Simulation summary

LAK on r²SCAN geometries gives a Ga atom (bonded to 4 O; 3.36 Å from the defect) at an O vacancy (charge +2; the missing O was bonded to 2 Ga and 1 Zn; nearest metals Zn at 2.8 Å, Ga at 2.9 Å, Ga at 3.0 Å, Zn at 3.0 Å and Ga at 3.3 Å) in a-Ga-Zn-O (cation ratio Ga:Zn = 1:2) (remark: such values missed their lab check; a learned potential made the glass; includes a lasting rearrangement of the glass) a ⁷¹Ga QCC (C_Q) of -22.2 MHz.
HSE06 on r²SCAN+rVV10 geometries gives a bilayer of GaSe-type Ga2SeTe (Te-Ga-Ga-Se from the bottom) on SnSe2 in AbC AbbA stacking (stacking sequence read from the bottom up, capital letters denote anions, lattice-matched by strain) (remark: not checked against measurements) a vacuum-aligned VBM at Γ (upper-side vacuum) of -5.703 eV, a wavefunction weight on layer 1 from the bottom at the valence band edge E$_{v}$ of 0.00 %, a wavefunction weight on layer 2 from the bottom at the valence band edge E$_{v}$ of 100 %, a CB edge position (M point) vs. top vacuum level of -5.331 eV, a proportion of the conduction-band-edge state localised in layer 1 from the bottom of 96 % and a proportion of the conduction-band-edge state localised in layer 2 from the bottom of 4 %.
r²SCAN on HSE06 geometries predicts that a nearest-neighbor $\mathrm{Na_{Zn}}$–$\mathrm{Cu_{Zn}}$ pair in wurtzite ZnO (charge -1, spin 1/2, about Cs symmetry, nucleus: Zn with 4 O at 1.92 to 1.98 Å, 3.2 Å from the atom with the most spin, mean of 2 alike) (remark: the isotropic part lacks core polarization) has a ⁶⁷Zn isotropic hyperfine interaction A$_{iso}$ of -4.09 MHz and an axial component (A∥ − A$_{iso}$)/2 of the ⁶⁷Zn hyperfine tensor of -0.56 MHz.
r²SCAN+rVV10 gives the band of the rock of CH3 bonded to Sn (the higher in wavenumber of 2 such; 3 modes per cell) at the reacting site before the step O-SnMe3* + H2O → O-SnMe2(OH)* + CH4 (earlier: SnMe4 binds at O-H and loses Me as CH4) on amorphous InGaZnO$_{4}$ with 6.9 OH/nm² (simulation cell of 1.2 nm²) (remark: such values missed their lab check in r2SCAN+rVV10; one small patch, and a learned potential made the glass) a harmonic wavenumber of the lowest mode in the band of 786 cm-1, a harmonic frequency ω of the band's highest-frequency mode of 798 cm-1, a band position in the harmonic approximation with the electric vector perpendicular to the surface of 789 cm-1 and a ν̃_harm for in-plane polarised light of 795 cm-1.
TASK gives an O vacancy decorated with H and F near the interface of amorphous Al$_{2}$O$_{3}$ on amorphous InGaZnO$_{4}$ (z = 5.1 Å into amorphous Al$_{2}$O$_{3}$, with z = 0 at interface 1) (remark: one site in one model; one charge is only metastable; the same calculation in HSE06 missed its lab check) an E(+2/+1) − E$_{V}$, with E$_{V}$ of amorphous InGaZnO$_{4}$ of 4.77 eV and an E(+2/0) − E$_{V}$, with E$_{V}$ of amorphous InGaZnO$_{4}$ of 2.58 eV.
r²SCAN-D4/SMD//B3LYP-D4 gives the breaking of the silicon-silicon bond in Si(OH)$_{3}$-Si(SiH$_{3}$)$_{3}$ (a molecular model of silicon) by the OH⁻ ion in water (3 additional explicit water molecules, 1 M etchant, associative mechanism) (remark: this method missed its lab check; the change with temperature is unreliable) a lg(k/s⁻¹) per bond from Eyring theory at 80 °C and c(etchant) = 1 mol/L of 4.2.
r²SCAN-D4//ωB97X-D3(BJ) gives the gas-phase silylation reaction YCl$_{3}$ + SiH$_{2}$Cl$_{2}$ → Y(SiHCl$_{2}$)Cl$_{2}$ + HCl (remark: not checked against measurements; a species has a lower isomer; an atom bridges the metal and another atom in the product) an enthalpy of reaction at 298 K of 158.6 kJ/mol.
TASK on r²SCAN+rVV10 geometries gives 2H-MoS2 (P63/mmc) with F on 6.25% of the S sites (2.3×10²¹ cm⁻³) (bulk layered crystal, periodic array of neutral dopants, at the undoped r2SCAN+rVV10 lattice, site symmetry m, no spin-orbit coupling) (remark: not checked against measurements; another form is close in energy, and other methods may prefer it) a total moment μ$_{tot}$ per dopant of 1 Bohr magnetons, a local spin moment m_F of 0.04 Bohr magnetons and a local magnetic moment on the neighbors of F of 1.01 Bohr magnetons.